Calculated properties

- Ca2RhO4 in Cmce, No. 64: Meep, on r2SCAN extinction ratio of the wire grid at 248 nm 11.8 dB, transmittance of the wire-grid polariser at a wavelength of 248 nm 62 %
- orthorhombic Bi2MoO6: Meep, on r2SCAN+U with the gap of HSE06 extinction ratio of the wire grid at 248 nm 27.2 dB, transmittance of the wire-grid polariser at a wavelength of 248 nm 41 %
- RhVO4 (rhodium vanadate) in P43, No. 78, gap: G0W0, wavelength: 248, period: 100, width: 30, height: 150: Meep, on r2SCAN with the gap of G₀W₀@r2SCAN extinction ratio of the wire grid at 248 nm 32.8 dB, transmittance of the wire-grid polariser at a wavelength of 248 nm 44 %
- VMo3O11F in P1: Meep, on r2SCAN+U with the gap of HSE06 extinction ratio of the wire grid at 248 nm 44.7 dB, transmittance of the wire-grid polariser at a wavelength of 248 nm 38 %
- Sc4PtAu3 in Im-3m, No. 229, gap: HSE06, wavelength: 248, period: 100, width: 30, height: 150: Meep, on r2SCAN extinction ratio of the wire grid at 248 nm 38.2 dB, transmittance of the wire-grid polariser at a wavelength of 248 nm 43 %
- LiCdZnInTe4 in I-4, No. 82, gap: HSE06, wavelength: 248, period: 100, width: 30, height: 150: Meep, on r2SCAN with the gap of HSE06 extinction ratio of the wire grid at 248 nm 44.7 dB, transmittance of the wire-grid polariser at a wavelength of 248 nm 40 %
- Li2Ag4Te3 in P-3m1, No. 164, gap: G0W0, wavelength: 248, period: 100, width: 30, height: 150: Meep, on r2SCAN+D4 with the gap of G₀W₀@r2SCAN extinction ratio of the wire grid at 248 nm 40.1 dB, transmittance of the wire-grid polariser at a wavelength of 248 nm 42 %
- NiRh2O4 (nickel rhodite) in Imma, No. 74: Meep, on r2SCAN+U with the gap of HSE06 extinction ratio of the wire grid at 248 nm 21.9 dB, transmittance of the wire-grid polariser at a wavelength of 248 nm 50 %
- Co3RuB5 in Cm, No. 8: Meep, on r2SCAN extinction ratio of the wire grid at 248 nm 34.4 dB, transmittance of the wire-grid polariser at a wavelength of 248 nm 44 %
- Cs4Zn5BeTe8 in I222, No. 23: Meep, on r2SCAN with the gap of HSE06 extinction ratio of the wire grid at 248 nm 54.5 dB, transmittance of the wire-grid polariser at a wavelength of 248 nm 41 %
- Ba3Bi2O6 in I4/mmm, No. 139: Meep, on r2SCAN with the gap of HSE06 extinction ratio of the wire grid at 248 nm 17.3 dB, transmittance of the wire-grid polariser at a wavelength of 248 nm 55 %
- WMoO6 in R3, No. 146: Meep, on r2SCAN+U with the gap of HSE06 extinction ratio of the wire grid at 248 nm 44.6 dB, transmittance of the wire-grid polariser at a wavelength of 248 nm 34 %
- KGaTe2 in C2/c, gap: HSE06, wavelength: 248, period: 100, width: 30, height: 150: Meep, on r2SCAN with the gap of HSE06 extinction ratio of the wire grid at 248 nm 55.8 dB, transmittance of the wire-grid polariser at a wavelength of 248 nm 41 %
- PbTiS3 in Pnma: Meep, on r2SCAN with the gap of HSE06 extinction ratio of the wire grid at 248 nm 40.2 dB, transmittance of the wire-grid polariser at a wavelength of 248 nm 41 %
- PbLaBi3Nb2O11Te in C2/m: Meep, on r2SCAN extinction ratio of the wire grid at 248 nm 38.0 dB, transmittance of the wire-grid polariser at a wavelength of 248 nm 44 %
- hexagonal Ge2Sb2Te5 in P-3m1: Meep, on r2SCAN+D4 extinction ratio of the wire grid at 248 nm 16.2 dB, transmittance of the wire-grid polariser at a wavelength of 248 nm 42 %